Computed values

crystal	symmetry	method	mixing energy relative to CaO and MgO in the Fm-3m structure [meV per atom]
CaMgO$_{2}$	P4/mmm	rigid-ion Morse (force field)	152.5
CaMg3O4	Pm-3m	MACE-MPA-0 (machine-learned potential)	133.5